DFT results

[r2SCAN meta-GGA] zirconium chromium silicide (ZrCrSi) (P4/nmm): plasma frequency = 3.29 eV, rms Fermi velocity = 4.34 ×10⁵ m/s, resistivity times mean free path = 20.4 ×10⁻¹⁶ Ω m², lowest plasma frequency = 1.86 eV, highest plasma frequency = 3.81 eV, resistivity times mean free path along best axis = 15.5 ×10⁻¹⁶ Ω m²
[r2SCAN meta-GGA] SrCa2SiO (P4/mmm): reflectance (450 nm) = 36 %, reflectance (550 nm) = 33 %, reflectance (633 nm) = 33 %, reflectance (650 nm) = 33 %